[rev-vdW-DF2] cyclo[CH(CH(CH3)2)CH2CH2CH(CH3)CH2CH2] adsorbed on Ru(10-11): largest C-C bond length inside the adsorbate = 1.55 Å
[rev-vdW-DF2] Ru(Me-amd)2(CO)2 adsorbed on Al-terminated RuAl(100), Me-amd: N,N'-dimethylacetamidinate: largest C-C bond length inside the adsorbate = 1.51 Å, longest intra-adsorbate Ru-C bond length = 1.99 Å, longest intra-adsorbate C-O bond length = 1.28 Å